Calculated properties

Compound	Symmetry	Method	Result
NiHfON	#11	DFT-r2SCAN	shear modulus 66.3 GPa; Young's modulus 177 GPa; Poisson ratio 0.34; density 10.6 g/cm³; hydrostatic bulk modulus 173 GPa; universal anisotropy index 2.7
SrZrGe2O7	#5	DFT-r2SCAN	field gradient Vzz (Sr) 11.5 ×10²¹ V/m²; field gradient's asymmetry (Sr) 0.81; quadrupole coupling size (Sr) 85.0 MHz; highest NQR line (Sr) 13.4 MHz; field gradient Vzz (Zr) -6.94 ×10²¹ V/m²; field gradient's asymmetry (Zr) 0.25
RbGaSiO4	#159	DFT-r2SCAN	electrons per atom (filled shells, Rb 4p) 5.9; band centre from the valence band top (filled shells, Rb 4p) -8.39 eV; electrons per atom (filled shells, Ga 4s) 0.4; band centre from the valence band top (filled shells, Ga 4s) -6.47 eV; electrons per atom (filled shells, Ga 4p) 0.8; band centre from the valence band top (filled shells, Ga 4p) -3.76 eV
Ti3SbTe3	#176	r²SCAN+rVV10	electrons per atom (filled shells, Te 5s) 1.8; band centre from the Fermi level (filled shells, Te 5s) -11.57 eV; electrons per atom (filled shells, Te 5p) 4.4; band centre from the Fermi level (filled shells, Te 5p) -3.16 eV
Sr2LaCu3O7	Pmmm	DFT-r2SCAN	magnetic moment 0.00 μB/atom
V5Pt	#12	DFT-r2SCAN	wavelength (dip in reflectance) 480 nm; reflectance (dip in reflectance) 55 %
Ba2MnInS5	#36	r²SCAN+rVV10	energy above hull 83 meV/atom; cohesive energy 4.43 eV/atom; density 4.46 g/cm³
Cs3NbSe4	#62	r²SCAN+rVV10	distance to the next valence band 0.00 eV